At the r2SCAN with spin-orbit coupling in second variation level, RbCr2SbSe2 (P-6m2) shows an orbital moment of the most magnetic atom in r2SCAN of 0.002 μB.
According to r2SCAN with spin-orbit coupling in second variation, OsSBr9 (R3) has an orbital moment of the most magnetic atom in r2SCAN of 0.015 μB.
According to r2SCAN with spin-orbit coupling in second variation, elpasolite Rb2NaFeF6 has an orbital moment of the most magnetic atom in r2SCAN of 0.009 μB.
According to r2SCAN with spin-orbit coupling in second variation, Fe2IrH (P-3m1) has an orbital moment of the most magnetic atom in r2SCAN of 0.087 μB.